## (10-10)-oriented delafossite InCuO2 surface (R-3m), 4.8 Å film
MACE-MPA-0+D3(BJ) (machine-learned potential) results
surface energy: 1.50 J/m²

## Ga2Al3P2As3 (Imm2), (100) surface, 4.0 Å film
PBEsol results
electron affinity: 3.87 eV

## Zn2PdAu (Fm-3m)
PBEsol results
density of states within about 0.2 eV of the Fermi level: 0.321 states/eV per atom
mean Fermi velocity: 11.18 10⁵ m/s

## ordered Sn0.625Si0.25Ge0.125 (I-42m)
PBEsol results
density: 5.138 g/cm³
mean distance to the nearest neighbour: 2.646 Å
lattice constant a: 6.156 Å
lattice constant c: 12.32 Å
mean distance from Ge to its 4 nearest neighbours: 2.635 Å
mean distance from Sn to its 4 nearest neighbours: 2.693 Å